Computed values

According to DFT-r2SCAN, Mn2RuGe in I-4m2, no. 119 has a D_calc of 8.64 g/cm³, an energy above the lowest-energy combination of other phases of -35 meV/atom, an E_coh of 4.45 eV/atom and a total DOS at the Fermi energy of 0.39 per eV per atom.
At the DFT-r2SCAN level, the (11-20) surface plane of TmAgPb in P-62m, no. 189 shows a surface energy σ of 1.01 J/m².
According to DFT-r2SCAN, YAuTe2 in Cm has a D_calc of 7.32 g/cm³, an energy above the lowest-energy combination of other phases of 36 meV/atom and an E_coh of 4.07 eV/atom.
At the DFT-r2SCAN level, the (10-3) surface plane of Ti3VMo in P21/m, no. 11 shows a surface energy σ of 2.33 J/m².